Calculated properties

Sc₂TiO₅ [No. 36] by DD-RSH-CAM -> calculated E_gap 6.6 eV
Zr₅Ti₇O₂₄ [No. 7] by r2SCANh -> calculated E_gap 4.5 eV
niobium tetrabromide (NbBr₄) [No. 12] by TASK -> calculated E_gap 1.3 eV
BaBi₂O₆ [No. 162] by HSE06 -> calculated E_gap 2.9 eV [lab value: optical gap = 2.6 eV (diffuse reflectance)]